DFT results

According to GW (G0W0@PBE), HfZrO4 (P-4m2) (uniaxial strain ∥ [110]: +3%) has a calculated lowest direct bandgap of 5.659 eV.
At the B3LYP level, rhombohedral BaTiO3 (R3m) (at 15 GPa) shows a calculated lowest direct bandgap of 3.718 eV. In the lab, BaTiO3 (tetragonal, P4mm) at ambient pressure shows a smallest direct gap of 3.13 eV (single crystal, 298 K, from k^2 extrapolation, optical absorption edge).